formula & symmetry & system & functional & remark & result \\
\hline
SrBi2O4 & C2/m & Lu on Sr's site & a hydrogen-like model (on r2SCAN+rVV10's band mass) & a hydrogen-like estimate & donor level below the CBM (HSE06) 0.03 eV; HSE06 energy separation between the deepest defect level and the nearest band edge 0.03 eV \\
Li2NbO6Ta & R3 & fluorine interstitial & the study of a defect in HSE06 (with r2SCAN's lattice and size correction) & - & donor level below the CBM (HSE06) 2.68 eV; acceptor transition level of the defect above the valence band maximum (HSE06) 2.47 eV; HSE06 energy separation between the deepest defect level and the nearest band edge 2.47 eV \\
WSeS & P-3m1 & interstitial Mg & the study of a defect in HSE06 (with r2SCAN+rVV10's lattice and size correction) & - & donor level below the CBM (HSE06) 0.10 eV; HSE06 energy separation between the deepest defect level and the nearest band edge 0.29 eV \\
Hf7ZrO16 & P-1 & H on O's site & the study of a defect in HSE06 (with r2SCAN's lattice and size correction) & - & donor level below the CBM (HSE06) 0.57 eV; acceptor transition level of the defect above the valence band maximum (HSE06) 5.41 eV; HSE06 energy separation between the deepest defect level and the nearest band edge 0.57 eV \\
Al3BaN20OSi9Sm5 & P1 & gold interstitial & the study of a defect in HSE06 (with r2SCAN's lattice and size correction) & 4f levels left out & donor level below the CBM (HSE06) 2.10 eV; acceptor transition level of the defect above the valence band maximum (HSE06) 1.95 eV; HSE06 energy separation between the deepest defect level and the nearest band edge 1.95 eV \\
AlCu2GaTe4 & I-4 & tellurium antisite on the gallium site & the study of a defect in HSE06 (with r2SCAN+rVV10's lattice and size correction) & - & donor level below the CBM (HSE06) 1.22 eV; acceptor transition level of the defect above the valence band maximum (HSE06) 0.71 eV; HSE06 energy separation between the deepest defect level and the nearest band edge 0.71 eV \\
O3Sn2Sr & Pcca & bismuth substitutional on tin & the study of a defect in HSE06 (with r2SCAN+rVV10's lattice and size correction) & - & donor level below the CBM (HSE06) 1.01 eV; acceptor transition level of the defect above the valence band maximum (HSE06) 1.76 eV; HSE06 energy separation between the deepest defect level and the nearest band edge 1.01 eV \\
MgO2Zn & P3m1 & silver substitutional on magnesium & the study of a defect in HSE06 (with r2SCAN's lattice and size correction) & - & donor level below the CBM (HSE06) 3.08 eV; acceptor transition level of the defect above the valence band maximum (HSE06) 1.45 eV; HSE06 energy separation between the deepest defect level and the nearest band edge 1.45 eV \\
AlInO4Zn & Cmcm & manganese substitutional on zinc & the study of a defect in HSE06 (in r2SCAN's lattice) & - & donor level below the CBM (HSE06) 2.25 eV; HSE06 energy separation between the deepest defect level and the nearest band edge 1.09 eV \\
baddeleyite (zirconium dioxide) & - & silver interstitial & the study of a defect in HSE06 (with r2SCAN's lattice and size correction) & - & donor level below the CBM (HSE06) 0.62 eV; acceptor transition level of the defect above the valence band maximum (HSE06) 4.64 eV; HSE06 energy separation between the deepest defect level and the nearest band edge 1.57 eV \\
Bi7Ta3O18 & P1 & W on Ta's site & the study of a defect in HSE06 (with r2SCAN's lattice and size correction) & - & donor level below the CBM (HSE06) 0.87 eV; acceptor transition level of the defect above the valence band maximum (HSE06) 3.36 eV; HSE06 energy separation between the deepest defect level and the nearest band edge 0.87 eV \\
Zn2SnSiAs4 & I-4 & Ga on Zn's site & a hydrogen-like model (on r2SCAN's band mass) & a hydrogen-like estimate & donor level below the CBM (HSE06) 0.01 eV; HSE06 energy separation between the deepest defect level and the nearest band edge 0.01 eV \\
B2CaHfO6 & R-3 & antimony substitutional on hafnium & the study of a defect in HSE06 (with r2SCAN's lattice and size correction) & - & donor level below the CBM (HSE06) 3.02 eV; acceptor transition level of the defect above the valence band maximum (HSE06) 3.97 eV; HSE06 energy separation between the deepest defect level and the nearest band edge 3.02 eV \\
Ga2GeS & I-42d & sulfur vacancy & the study of a defect in HSE06 (with r2SCAN's lattice and size correction) & - & donor level below the CBM (HSE06) 1.03 eV; acceptor transition level of the defect above the valence band maximum (HSE06) 1.10 eV; HSE06 energy separation between the deepest defect level and the nearest band edge 0.52 eV \\
moissanite-6H (silicon carbide) & - & niobium substitutional on silicon & the study of a defect in HSE06 (with r2SCAN's lattice and size correction) & - & donor level below the CBM (HSE06) 0.76 eV; acceptor transition level of the defect above the valence band maximum (HSE06) 2.89 eV; HSE06 energy separation between the deepest defect level and the nearest band edge 0.76 eV \\
AlCdSSb & R3m & chlorine substitutional on sulfur & a hydrogen-like model (on r2SCAN+rVV10's band mass) & a hydrogen-like estimate & donor level below the CBM (HSE06) 0.02 eV; HSE06 energy separation between the deepest defect level and the nearest band edge 0.02 eV \\